Simulation summary

At the r2SCAN0 level, a vanadium dopant on a zirconium site in Zr3TiSe8 [No. 166] (1 in 6) (remark: doubtful: the moment doesn't fit the electron count, so bands are partly filled on this k-mesh) shows a calculated largest gap near EF of 0.637 eV, a calculated energy gap between occupied and unoccupied states of 0.000 eV, a total spin moment per cell of 2 μ_B and a highest spin moment of any atom of 1.908 μ_B.
According to HSE12s, a 2D form of titanium trichloride [No. 15] (1 layer) (remark: doubtful: this k-mesh is coarse for a metal) has an ionization potential of 7.7 eV.
According to SevenNet-0 (machine-learned potential), RbCaCO3F [P-6m2] (remark: without LO-TO splitting) has a maximum zone-center phonon frequency (no LO-TO splitting) of 1409 cm⁻¹.
According to HSE06 hybrid DFT, La5AuSn2(100) [No. 55] (12.1 Å film) has a vacuum work function of 2.4 eV.
According to DFT-LDA, TiNi4Au [No. 216] has an electronic density of states near the Fermi level (within about 0.4 eV) of 0.782 states/eV per atom.
According to MACE-MPA-0+D3(BJ) (machine-learned potential), Cd2Sn4Zn2O7N [No. 8] (middle pair) has a pair interaction energy (negative = attractive) of -0.116 eV.
At the DFT-LDA level, a neutral native bromine interstitial in tin(II) bromide [No. 62] (24-atom cell, Sn-rich) (remark: doubtful: it includes the strain energy of another functional's geometry) shows a ΔEf of 2.0 eV.
At the vdW-DF3-opt2 level, Mg3Y3CuZnAl [P-6] shows an electronic density of states near the Fermi level (within about 0.4 eV) of 0.791 states/eV per atom.
At the DFT (PBEsol) level, a calcium dopant on a scandium site in CrB-type scandium monosilicide [No. 63] (1 in 14) shows an electronic density of states near the Fermi level (within about 0.4 eV) of 0.527 states/eV per atom.
According to HSE06 hybrid DFT, a (001) thin film of TiPtAu (about 8 Å thick (on the ordered crystal's own axes)) has a vacuum work function of 5.2 eV.
According to DFT (PBEsol), ZrFe4Si2 [No. 136] has a length of lattice vector a of 6.841 Å, a cell parameter along the c axis of 3.663 Å, a crystal density of 7.182 g/cm^3, an average nearest-neighbor distance ⟨dNN⟩ of 2.343 Å and an average distance between Si and its 6 nearest neighbours of 2.305 Å. As measured, ZrFe4Si2 (P42/mnm) has a = 7.004, c = 3.755 Å (X-ray diffraction) and a density of 6.63 g/cm³.
According to DFT (PBEsol), HfNi5RuZn [No. 38] has an atomic volume of 12 Å3/atom.